Task: estimate the BEEF-vdW, on RPBE's structures result for the (210) surface plane of HfSbZr [Pnma].
Answer: ΔE_CO* (BEEF-vdW) -2.41 eV

Task: estimate the r²SCAN result for the (130) surface plane of MoSi₂₄Ta₁₁ [C2].
Answer: specific surface energy 2.29 J/m^2